| Crystal | Symmetry | Method | Result |
|---|---|---|---|
| Ba6Lu2W3O18 | R-3m, No. 166 | r²SCAN | theoretical least direct gap 3.14 eV |
| RbLa2H2S2 | P-3m1, No. 164 | r²SCAN | formation energy -1.5 eV per atom |